Calculated properties

[r²SCAN] NbTiO4 (100) surface (space group Cmmm), 6.6 Å thick film (remark: doubtful: it includes the strain energy of another functional's geometry): E_surf = 0.6 J m⁻²
[PBEsol] TiAgGe, (10-10) slab, thickness: approx. 12 Å, indexing: ordered cell, substitution: Pd for outermost Ag: work function = 3.8 eV
[PBEsol] Zr3CN2 (space group P-3m1), (10-10) surface, 8.5 Å film: work function = 3.6 eV
[TPSS] monoclinic GaInO3 (100) surface (space group C2/m), 12.7 Å thick film: conduction band minimum below the vacuum level = 4.7 eV
[r²SCAN+D3(BJ)] Ga2In2SSe3 (space group Cm): cell volume per atom = 26 Å3/atom
[LDA] TiNiAl4 (space group Amm2), neutral Al-on-Ni antisite, 36-atom cell, from the pure elements (remark: doubtful: it includes the strain energy of another functional's geometry): ΔEf = 0.6 eV
[PET-MAD-S 1.6+D3(BJ) (machine-learned potential)] SiV2MoO10 (space group P-4), sheet, 2 layers: cleavage energy Ecl = 0.6 J m⁻²
[PBE] Li3Al2GaO6 (space group C2/m), (010) surface, 8.5 Å film: conduction band minimum below the vacuum level = 2.6 eV